Computed values

SiHCl₃(ads) → SiHCl₂(ads) + Cl(ads) on iPr-amd-precovered (1.3 nm⁻²) Co/Si-terminated CoSi(100) (1.56 nm² cell, iPr-amd: N,N'-diisopropylacetamidinate) was studied in rev-vdW-DF2 (remark: this method missed its lab check on clean surfaces' barriers; any barrier to entering the layer is left out; the saddle is mainly another motion than the bond's breaking), where its energy of the transition state relative to the gas-phase reactant equals -0.34 eV. As on C's site next to Be on C's site in C [Fd-3m] (in its lowest form at each charge) was studied in DFT-HSE06, where its transition level above the valence band top at a hydrostatic volume change of -1.5% (+1/0) equals 1.741 eV, its transition level above the valence band top at a hydrostatic volume change of +1.5% (+1/0) equals 1.568 eV, its transition level above the valence band top at -2% biaxial strain in the (001) plane in the most favourable orientation (+1/0) equals 1.726 eV, its transition level above the valence band top at +2% biaxial strain in the (001) plane in the most favourable orientation (+1/0) equals 1.215 eV, its transition level above the valence band top at -1% strain under uniaxial stress along [110] in the most favourable orientation (+1/0) equals 1.711 eV and its transition level above the valence band top at +1% strain under uniaxial stress along [110] in the most favourable orientation (+1/0) equals 1.594 eV. Within r²SCAN+rVV10//rev-vdW-DF2, the elementary step *CH₃OH → *CH₂OH + *H on Rh(111) in the presence of 1.9 adsorbed MeCp per nm² (A = 1.57 nm²) (remark: the same calculation in rev-vdW-DF2 missed its lab check on clean surfaces' barriers; the slab's lower magnetic state isn't used; it binds differently on the clean surface; the clean surface's cell may differ in width) is found to have an energy of the transition state less that on the clean surface, both relative to the gas of 0.14 eV. InMe3 adsorbed on fluorinated MgO(111), with 13.1 bridging F per nm² (undissociated, 1.09 molecules/nm²) was studied in rev-vdW-DF2//r²SCAN+rVV10 (remark: not checked against measurements), where its adsorption energy (negative if bound) equals -0.35 eV. Mo((CH3)3CN)(N(CH3)2) adsorbed on Mo/Si-terminated tetragonal MoSi2(110) was studied in r²SCAN+rVV10//rev-vdW-DF2 (remark: the same calculation in rev-vdW-DF2 missed its lab check), where its formation energy (against Mo(s), CH4(g), NH3(g) and H2(g)) equals 3.80 eV. Within B3LYP-D4/C-PCM, the third transition state in the aqueous cleavage of the Si-H bond of Si-H at a corner of a ten-atom cage cut from silicon and capped with H, as on a (111) face (a cluster model of silicon) by water (helped by NH3) (3 further explicit waters, etchant at 1 mol/L, associative path; at this point: H transfer) is found to have a Si-H distance (bond to the leaving group) of 3.357 Å and a magnitude of the imaginary frequency of 1187 cm-1. Within HSE06 on r²SCAN geometries, F-43m AlAs with [Mg_Al] = 1.4×10²¹ cm⁻³ (6.25% of Al sites) (periodic dopants in charge state q = 0, undoped lattice parameters from r2SCAN, w/o SOC) (remark: this method missed its lab check) is found to have a calculated change in the band gap (undoped host with as many holes in jellium) of 0.020 eV, an optical effective mass (undoped host with as many holes in jellium) of 0.554 m_e and a unscreened plasma energy (undoped host with as many holes in jellium) of 1.84 eV. An O atom (bonded to 1 Ga and 3 Zn; 3.63 Å from the defect) at an O vacancy with one H 3.9 Å away (charge -1; as H on metal; the missing O was bonded to 4 Zn; the metals nearest to the vacant site are Zn at 1.6 Å, Zn at 1.8 Å, Zn at 1.9 Å, Zn at 2.1 Å and Zn at 2.9 Å) in amorphous gallium zinc oxide with an atomic Ga:Zn ratio of 1:2 was studied in LAK on r²SCAN geometries (remark: such values missed their lab check; a learned potential made the glass; it may ionize in a larger cell; metals trap two of the electrons, and in HSE06 such forms are almost never as stable as charge +1), where its quadrupole coupling C_Q of ¹⁷O equals 1.74 MHz. Within rev-vdW-DF2, the decomposition of *HCOOH to *HCO and *OH on CO-modified Mo(321) (CO coverage 9.0 nm⁻²) (A = 1.11 nm²) (remark: this method missed its lab check on clean surfaces' barriers; the layer has a lower arrangement that the search missed; the barrier may be too high, as the path starts above the reactants' lowest state; the layer rearranges into a higher form than its reference, and a lower one may exist; the search may have missed a lower arrangement of the layer; any barrier to entering the layer is left out) is found to have an energy of the transition state relative to the gas-phase reactant of -0.86 eV. The ligand transfer F* + TiCl4 → Cl* + TiFCl3, which hands Cl to a top Al atom (originally bonded to 5 F; already with 1 Cl in place of as many F) on surface site with coordination number 5 on α-AlF₃(011̄2) (cell area 1.92 nm²) was studied in ωB97M-V//r²SCAN+rVV10 (remark: r2SCAN+rVV10 missed its lab check on barriers; a higher saddle may lie on the way; no saddle was found; other bonds change too; the barrier may be largely the molecule's release from another site; the ligand ends on another atom), where its overall barrier (largest rise from any state to a later one, desorption included) equals 1.65 eV. the entrance complex for the Ta(CH₂)(CH₃)₂Cl₂ + HBr abstraction channel of the gas-phase Br + Ta(CH₃)₃Cl₂ reaction (calculated as a doublet) was studied in ωB97M-V//ωB97X-D3(BJ) (remark: not checked against measurements), where its enthalpy at 298 K relative to the separated reactants equals 5.5 kJ/mol. the clean p(2×2)-reconstructed Ge(100) surface with asymmetric (buckled) dimers after uptake of 3.1 S atoms/nm² (cell area 1.28 nm²) was studied in RPBE//r²SCAN+rVV10 (remark: a rebuilt layer, which a real surface needn't reach; r2SCAN+rVV10 missed its lab check on level shifts), where its shift of the vacuum level from the unmodified surface (against the potential deep in the slab) equals 0.91 eV.